Relaxed structures from a DFT study of PH3 adsorbed on bare tetragonal SrTiO3(001), SrO-ended

They can include metastable forms and reference structures, such as a clean host or a free molecule. Learned potentials proposed many of the starting structures, and made any amorphous part.

A slab (H3O56PSr24Ti16), relaxed in r2SCAN+rVV10 with the first 40 atoms held:
100
Lattice="11.0046 0 0 0 11.0046 0 0 0 25" pbc="T T F"
O 5.495 0.001 5
O 10.998 0.001 5
O 2.754 2.752 5
O 8.257 2.752 5
O 5.495 5.503 5
O 10.998 5.503 5
O 2.754 8.255 5
O 8.257 8.255 5
Sr 2.751 0.003 5.193
Sr 8.253 0.003 5.193
Sr 5.499 2.754 5.193
Sr 11.001 2.754 5.193
Sr 2.751 5.505 5.193
Sr 8.253 5.505 5.193
Sr 5.499 8.256 5.193
Sr 11.001 8.256 5.193
Ti 5.501 0.002 6.918
Ti 11.003 0.002 6.918
Ti 2.749 2.753 6.918
Ti 8.252 2.753 6.918
Ti 5.501 5.505 6.918
Ti 11.003 5.505 6.918
Ti 2.749 8.256 6.918
Ti 8.252 8.256 6.918
O 4.061 1.313 6.957
O 9.564 1.313 6.957
O 1.31 1.441 6.95
O 6.812 1.441 6.95
O 4.188 4.064 6.958
O 9.69 4.064 6.958
O 1.437 4.192 6.951
O 6.939 4.192 6.951
O 4.061 6.816 6.957
O 9.564 6.816 6.957
O 1.31 6.943 6.95
O 6.812 6.943 6.95
O 4.188 9.567 6.958
O 9.69 9.567 6.958
O 1.437 9.694 6.951
O 6.939 9.694 6.951
O 0.003 0.001 8.915
Sr 2.746 0.003 8.916
O 5.505 0.008 8.922
Sr 8.254 0.004 8.918
O 2.751 2.747 8.918
O 8.243 2.748 8.917
Sr 5.5 2.757 8.921
Sr 11.002 2.754 8.918
O 0.002 5.507 8.915
Sr 2.749 5.504 8.918
O 5.505 5.504 8.917
Sr 8.252 5.504 8.918
O 2.744 8.253 8.915
Sr 5.5 8.252 8.918
O 8.249 8.252 8.915
Sr 11.003 8.254 8.917
Ti 5.5 0.003 10.908
Ti 11.003 0.004 10.913
O 1.431 1.319 10.879
O 6.931 1.319 10.899
O 4.184 1.432 10.898
O 9.684 1.433 10.874
Ti 2.749 2.755 10.92
Ti 8.251 2.756 10.92
O 1.316 4.072 10.876
O 6.822 4.074 10.884
O 4.067 4.187 10.879
O 9.571 4.186 10.872
Ti 5.501 5.505 10.917
Ti 11.003 5.505 10.914
O 1.431 6.823 10.883
O 6.933 6.824 10.882
O 4.182 6.938 10.876
O 9.684 6.937 10.878
Ti 2.75 8.256 10.914
Ti 8.25 8.256 10.914
O 1.317 9.574 10.88
O 6.821 9.574 10.873
O 4.067 9.689 10.87
O 9.571 9.688 10.874
Sr 2.744 0 12.636
Sr 8.26 0 12.637
Sr 11.001 2.755 12.642
Sr 2.748 5.506 12.643
Sr 8.256 5.506 12.642
Sr 5.5 8.257 12.639
Sr 11.001 8.257 12.639
Sr 5.498 2.771 12.665
O 11 0 12.832
O 2.736 2.758 12.832
O 8.271 2.758 12.832
O 5.497 5.507 12.832
O 10.999 5.502 12.832
O 2.753 8.26 12.833
O 8.255 8.261 12.833
O 5.499 10.957 12.844
P 5.489 0.97 15.445
H 4.447 0.014 15.459
H 6.527 0.01 15.468
H 5.483 1.123 16.867

A slab (H3O56PSr24Ti16), relaxed in r2SCAN+rVV10 with the first 40 atoms held:
100
Lattice="11.0046 0 0 0 11.0046 0 0 0 25" pbc="T T F"
O 5.495 0.001 5
O 10.998 0.001 5
O 2.754 2.752 5
O 8.257 2.752 5
O 5.495 5.503 5
O 10.998 5.503 5
O 2.754 8.255 5
O 8.257 8.255 5
Sr 2.751 0.003 5.193
Sr 8.253 0.003 5.193
Sr 5.499 2.754 5.193
Sr 11.001 2.754 5.193
Sr 2.751 5.505 5.193
Sr 8.253 5.505 5.193
Sr 5.499 8.256 5.193
Sr 11.001 8.256 5.193
Ti 5.501 0.002 6.918
Ti 11.003 0.002 6.918
Ti 2.749 2.753 6.918
Ti 8.252 2.753 6.918
Ti 5.501 5.505 6.918
Ti 11.003 5.505 6.918
Ti 2.749 8.256 6.918
Ti 8.252 8.256 6.918
O 4.061 1.313 6.957
O 9.564 1.313 6.957
O 1.31 1.441 6.95
O 6.812 1.441 6.95
O 4.188 4.064 6.958
O 9.69 4.064 6.958
O 1.437 4.192 6.951
O 6.939 4.192 6.951
O 4.061 6.816 6.957
O 9.564 6.816 6.957
O 1.31 6.943 6.95
O 6.812 6.943 6.95
O 4.188 9.567 6.958
O 9.69 9.567 6.958
O 1.437 9.694 6.951
O 6.939 9.694 6.951
O 0.002 0.005 8.917
Sr 2.748 0.002 8.918
O 5.51 0.005 8.921
Sr 8.253 0.001 8.92
O 8.244 2.746 8.92
Sr -0.001 2.752 8.918
O 2.744 2.751 8.916
Sr 5.499 2.754 8.917
O 0.004 5.505 8.915
Sr 2.749 5.504 8.917
O 5.506 5.505 8.916
Sr 8.252 5.505 8.918
Sr -0.001 8.255 8.918
O 2.744 8.252 8.915
Sr 5.501 8.254 8.918
O 8.244 8.254 8.916
Ti 0.001 0 10.917
Ti 5.5 0 10.915
O 1.431 1.319 10.884
O 6.932 1.321 10.905
O 4.183 1.434 10.877
O 9.682 1.434 10.884
Ti 2.749 2.752 10.915
Ti 8.253 2.753 10.915
O 1.316 4.07 10.881
O 6.818 4.07 10.88
O 4.068 4.185 10.874
O 9.571 4.185 10.869
Ti -0.001 5.503 10.914
Ti 5.502 5.504 10.915
O 1.432 6.821 10.882
O 6.934 6.822 10.884
O 4.183 6.936 10.876
O 9.685 6.935 10.876
Ti 2.75 8.254 10.914
Ti 8.253 8.252 10.916
O 1.317 9.573 10.88
O 6.819 9.575 10.888
O 4.067 9.687 10.869
O 9.573 9.684 10.872
Sr -0.001 2.754 12.643
Sr 5.492 2.759 12.638
Sr 2.751 5.503 12.642
Sr 8.256 5.5 12.644
Sr 5.498 8.253 12.643
Sr 11.004 8.253 12.643
Sr 2.754 11.003 12.644
Sr 8.266 10.992 12.643
O 2.755 2.756 12.832
O 8.267 2.783 12.84
O 5.494 5.5 12.832
O 10.999 5.501 12.831
O 2.754 8.255 12.831
O 8.26 8.255 12.832
O 5.468 10.994 12.841
O 10.999 11.001 12.832
H 7.941 1.779 14.943
H 6.487 0.317 14.954
H 8.384 10.895 15.695
P 7.387 0.882 15.915

A slab (H3O56PSr24Ti16), relaxed in r2SCAN+rVV10 with the first 40 atoms held:
100
Lattice="11.0046 0 0 0 11.0046 0 0 0 25" pbc="T T F"
O 5.495 0.001 5
O 10.998 0.001 5
O 2.754 2.752 5
O 8.257 2.752 5
O 5.495 5.503 5
O 10.998 5.503 5
O 2.754 8.255 5
O 8.257 8.255 5
Sr 2.751 0.003 5.193
Sr 8.253 0.003 5.193
Sr 5.499 2.754 5.193
Sr 11.001 2.754 5.193
Sr 2.751 5.505 5.193
Sr 8.253 5.505 5.193
Sr 5.499 8.256 5.193
Sr 11.001 8.256 5.193
Ti 5.501 0.002 6.918
Ti 11.003 0.002 6.918
Ti 2.749 2.753 6.918
Ti 8.252 2.753 6.918
Ti 5.501 5.505 6.918
Ti 11.003 5.505 6.918
Ti 2.749 8.256 6.918
Ti 8.252 8.256 6.918
O 4.061 1.313 6.957
O 9.564 1.313 6.957
O 1.31 1.441 6.95
O 6.812 1.441 6.95
O 4.188 4.064 6.958
O 9.69 4.064 6.958
O 1.437 4.192 6.951
O 6.939 4.192 6.951
O 4.061 6.816 6.957
O 9.564 6.816 6.957
O 1.31 6.943 6.95
O 6.812 6.943 6.95
O 4.188 9.567 6.958
O 9.69 9.567 6.958
O 1.437 9.694 6.951
O 6.939 9.694 6.951
O 0.002 0.004 8.915
Sr 2.752 0.005 8.918
Sr 8.252 0.001 8.918
O 2.744 2.752 8.915
Sr 5.502 2.752 8.918
O 8.25 2.751 8.915
Sr 11.002 2.753 8.917
O 0.001 5.503 8.915
Sr 2.751 5.5 8.916
O 5.501 5.51 8.918
Sr 8.252 5.504 8.918
O 2.75 8.254 8.923
Sr 5.505 8.255 8.922
O 8.246 8.254 8.916
Sr 10.999 8.255 8.918
O 5.501 11.002 8.917
Ti 0 0.001 10.914
Ti 5.504 0.001 10.92
O 1.431 1.321 10.881
O 6.934 1.321 10.878
O 4.18 1.433 10.874
O 9.685 1.433 10.879
Ti 2.751 2.752 10.913
Ti 8.252 2.753 10.914
O 1.317 4.071 10.88
O 6.82 4.071 10.876
O 4.068 4.184 10.872
O 9.571 4.185 10.877
Ti 0 5.504 10.914
Ti 5.503 5.504 10.919
O 1.432 6.821 10.876
O 6.935 6.821 10.885
O 4.18 6.937 10.897
O 9.685 6.936 10.877
Ti 2.751 8.255 10.907
Ti 8.253 8.255 10.918
O 1.318 9.575 10.874
O 6.822 9.576 10.884
O 4.068 9.684 10.893
O 9.572 9.687 10.876
Sr 2.75 0.007 12.637
Sr 8.256 0.003 12.642
Sr -0.001 2.753 12.639
Sr 5.501 2.753 12.642
Sr 2.751 5.497 12.635
Sr 8.256 5.5 12.643
Sr 0 8.256 12.639
Sr 5.516 8.254 12.665
O 0 0 12.833
O 5.501 0.017 12.832
O 2.752 2.754 12.832
O 8.254 2.754 12.832
O 5.501 5.485 12.832
O 11.003 5.502 12.833
O 2.705 8.256 12.845
O 8.259 8.256 12.832
P 3.719 8.262 15.447
H 2.761 7.222 15.465
H 2.76 9.301 15.464
H 3.871 8.263 16.869
